amorphous InGaZnO4, O atom (bonded to 1 In, 1 Ga and 2 Zn; 2.97 Å from the defect) at an O vacancy with one H 3.4 Å away (charge -1; as H on metal; the missing O was bonded to 3 In and 1 Ga; the metals nearest to the vacant site are Ga at 1.5 Å, Zn at 1.9 Å, Ga at 2.2 Å, Zn at 3.2 Å and Ga at 3.3 Å) by HSE06 on r2SCAN geometries (remark: such values missed their lab check; a learned potential made the glass; metals trap two of the electrons, and in HSE06 such forms are almost never as stable as charge +1) => quadrupole coupling C_Q of ¹⁷O -2.68 MHz